Mg at the Σ11 (113)[1-10] symmetric tilt grain boundary in fcc Ir, substituting for Ir 1.3 Å from the boundary plane, one solute atom per 0.86 nm²
functional: r²SCAN
remark: this method missed its lab check
segregation energy relative to a substitutional site in bulk Ir (negative = favorable segregation): -0.14 eV